Computed values

Crystal	Symmetry	Method	Result
pyroxmangite (MnSiO3)	P-1	r2SCAN+U shifted to the HSE06 gap	direct absorption onset at α = 1 μm⁻¹ 5.33 eV; theoretical optical absorption onset relative to Eg 1.11 eV; direct absorption onset at α = 10 μm⁻¹ 6.71 eV; direct contribution to the absorption coefficient at 589 nm 0.00 per μm; limiting efficiency of a 0.5-micrometre-thick solar cell based on the direct absorption spectrum 0.0 %
NiTe4O12	P1	r2SCAN+U	Pugh ratio (K/G) 1.40; longitudinal sound velocity vL 5.82 km s⁻¹; shear wave velocity 3.52 km s⁻¹; vm 3.89 km s⁻¹; Debye temperature θD 502 K; κ_min 1.3 W/(m·K)
C20H15N2OP	P-1	r2SCAN+rVV10	DOS effective mass md* of the conduction band 9.9 m₀; effective density of states in the conduction band at 300 K 7.9e+20 cm^-3; energy offset of the second conduction band from the first 0.00 eV; hole effective mass 15 m₀; effective hole mass for density of states calculations 10 m₀; effective DOS Nv (T = 300 K) 7.9e+20 cm^-3
Zr4C2SbP	P-6m2	DFT (r2SCAN)	interband contribution to ε2 at 0.5 eV 60; interband contribution to ε2 at 0.75 eV 46; interband contribution to ε2 at 1 eV 40; interband contribution to ε2 at 1.25 eV 42; interband contribution to ε2 at 1.5 eV 23; interband contribution to ε2 at 2 eV 16
SrIrAl4	Cmcm	DFT (r2SCAN)	principal EFG component Vzz at the Sr site 4.73 ×10²¹ V/m²; electric field gradient asymmetry η at the strontium nucleus 0.06; unsigned quadrupole coupling constant (QCC) of Sr 34.9 MHz; frequency of the uppermost Sr NQR line 5.81 MHz
C12H15NO	P21	r2SCAN+rVV10 shifted to the HSE06 gap	n (E ∥ b, λ = 589 nm) 1.63; refractive index at 589 nm for light polarized at 34° to a 1.63; RI at 589 nm (46° from the c axis) 1.74
HfFeAs	P4/nmm	DFT (r2SCAN)	D(EF) with spin-orbit interaction 0.31 per eV per atom
Mn7Al12	P-1	DFT (r2SCAN)	stiffness matrix element C11 200 GPa; stiffness matrix element C12 41.9 GPa; stiffness matrix element C13 37.8 GPa; stiffness matrix element C22 203 GPa; stiffness matrix element C23 45.7 GPa; stiffness matrix element C33 210 GPa